Calculated properties

AgAlSiO4 (I-4), Ga substituting for Si, 1 in 5
functional: TM
total magnetic moment per cell: 1 Bohr magnetons
maximum atom-resolved spin moment: 0.115 Bohr magnetons

scheelite hafnium germanate, arsenic at the germanium position (AsGe), doped with 12.5% arsenic
functional: r²SCAN+rVV10
total magnetic moment per cell: 1 Bohr magnetons
maximum atom-resolved spin moment: 0.186 Bohr magnetons

lithium hexafluoroplumbate(IV) (Li$_{2}$PbF$_{6}$) (R3, No. 146), neutral fluorine vacancy (VF) (site 2 of 2), 36 atoms per supercell
functional: r2SCAN
total magnetic moment per cell: 1 Bohr magnetons
maximum atom-resolved spin moment: 0.180 Bohr magnetons

wolframite-type magnesium wolframate (P2/c, No. 13), arsenic at the tungsten position (AsW), 1 out of 8
functional: r²SCAN+D3(BJ)-ATM
total magnetic moment per cell: 1 Bohr magnetons
maximum atom-resolved spin moment: 0.390 Bohr magnetons